HfO2/SiO2 on Si(001), O atom (bonded to 1 Si at 1.62 Å and 1 Al at 1.70 Å with an angle of 136°; bonded to the added Al; at the Si/SiO2 interface at the channel's upper face) at a Si dangling bond (backed by two Si and one O) with Al in place of the Si (charge 0; 0.7 Å into the Si from the Si/SiO2 interface at the channel's upper face) in a stack
functional: HSE
remark: one small model of the interface
ground-state intrinsic atomic orbital (IAO) charge on the oxygen atom: -0.92 e

amorphous Hf0.5Zr0.5O2 on amorphous SiO2, O atom (bonded to 3 Zr at 2.06 to 2.16 Å; 2.2 Å from the defect's centre; 5.6 Å into the amorphous Hf0.5Zr0.5O2 from the interface) at interstitial H (charge +1; 4.6 Å into the amorphous Hf0.5Zr0.5O2 from the interface) in a stack
functional: HSE
remark: one small model of the interface
ground-state intrinsic atomic orbital (IAO) charge on the oxygen atom: -0.80 e

amorphous SiO2 with a monoclinic HfO2(001) overlayer, O atom (bonded to 1 H at 0.96 Å and 2 Hf at 2.12 to 2.16 Å; bonded to the added H; 0.2 Å into the monoclinic HfO2 from the interface) at an O vacancy with added 2 H (charge +4; 0.1 Å into the amorphous SiO2 from the interface) in a stack
functional: HSE
remark: one small model of the interface; the passivant doesn't stay bonded at the defect
ground-state intrinsic atomic orbital (IAO) charge on the oxygen atom: -0.78 e

SiO2 on polar-face GaN, added O atom (bonded to 3 Ga at 1.95 to 2.00 Å; 0.3 Å into the amorphous SiO2 from the interface at the Ga face (0001) of GaN) at a Ga dangling bond (backed by three N) with added O (charge -1; 0.2 Å into the GaN from the interface at the Ga face (0001) of GaN) in a stack
functional: HSE
remark: one small model of the interface
ground-state intrinsic atomic orbital (IAO) charge on the oxygen atom: -0.76 e

Hf0.5Zr0.5O2/SiO2 on Si(001), O atom (bonded to 1 Si at 1.63 Å, 1 Hf at 2.07 Å and 1 Zr at 2.29 Å; 2.3 Å from the defect's centre; 0.3 Å into the amorphous SiO2 from the SiO2/Hf0.5Zr0.5O2 interface nearest the channel's lower face) at an O vacancy (charge 0; 0.1 Å into the amorphous SiO2 from the SiO2/Hf0.5Zr0.5O2 interface nearest the channel's lower face) in a stack
functional: HSE
remark: one small model of the interface
ground-state intrinsic atomic orbital (IAO) charge on the oxygen atom: -0.84 e

HfO2/SiO2 on strained Si0.5Ge0.5(001) with the in-plane lattice constant of Si, O atom (bonded to 2 Si at 1.62 to 1.69 Å with an angle of 141°; 3.4 Å from the defect's centre; 1.0 Å into the amorphous SiO2 from the Si0.5Ge0.5/SiO2 interface at the channel's upper face) at a Si dangling bond (backed by two Si and one Ge) (charge -1; 0.2 Å into the Si0.5Ge0.5 from the Si0.5Ge0.5/SiO2 interface at the channel's upper face) in a stack
functional: HSE
remark: one small model of the interface; the alloy is an ordered stand-in
ground-state intrinsic atomic orbital (IAO) charge on the oxygen atom: -0.90 e

SiO2-covered Si(110), O atom (bonded to 2 Si at 1.61 to 1.64 Å with an angle of 149°; 2.4 Å from the defect's centre; 0.4 Å into the amorphous SiO2 from the interface) at interstitial H (charge +1; 0.6 Å into the Si from the interface) in a stack
functional: HSE
remark: one small model of the interface
ground-state intrinsic atomic orbital (IAO) charge on the oxygen atom: -0.90 e

amorphous HfO2 on amorphous In2O3, O atom (bonded to 1 N at 1.24 Å and 2 Hf at 2.23 to 2.66 Å; bonded to the added N; 0.6 Å into the amorphous In2O3 from the interface) at an O vacancy with added N (charge +5; 1.6 Å into the amorphous In2O3 from the interface) in a stack
functional: HSE
remark: one small model of the interface; includes a wider rearrangement of the stack; atoms move off their sites
ground-state intrinsic atomic orbital (IAO) charge on the oxygen atom: -0.36 e